DFT results

With r2SCAN+rVV10, we obtain for the band of the Hf-O stretch of OH bonded to Hf and Zr (one mode per cell) at the reacting site after the step Zr-O-H* + HfCl4 → Zr-O-HfCl3* + HCl (earlier: ZrCl4 binds at O-H and loses Cl as HCl, then H2O replaces the grafted group's Cl with OH, releasing HCl (three times)) on α-cristobalite SiO2(101) with 4.9 single silanols per nm² (1.6 nm² cell) (remark: not checked against measurements; the product may have lower forms; less sure, as it couples to atoms that were held) an IIR per cell (E ⊥ surface) of 2.8 km/mol.